DFT results

formula & system & functional & remark & result \\
\hline
ferroelectric orthorhombic HfO2 & Si at the Hf position adjacent to Si at the Hf position, charge +1, spin 1/2, about C1 symmetry, nucleus: Hf with 7 O at 2.03 to 2.29 Å, 3.71 Å from the atom with the most spin & HSE & a lower, rearranged state exists; the electron may be partly the host's own; the isotropic part lacks core polarization & principal ¹⁷⁷Hf hyperfine value (smallest in size) -4.10 MHz; principal ¹⁷⁷Hf hyperfine value (middle in size) -4.18 MHz; principal ¹⁷⁷Hf hyperfine value (largest in size) -4.48 MHz \\
α-cristobalite SiO2(101) with 4.9 single silanols per nm² & reaction O-SiMe2(NMe2)* + O → O-SiOMe(NMe2)* + Me (ligand's substitution by a radical; following O-H* + SiMe2(NMe2)2 → O-SiMe2(NMe2)* + HNMe2; the grafted Si is bonded to one O of the surface), 1.63 nm² cell & r2SCAN+rVV10 & - & computed gap of the thin slab with its surface states (before the step) 5.13 eV; computed gap of the thin slab with its surface states (after the step, with any gaseous product gone) 1.62 eV \\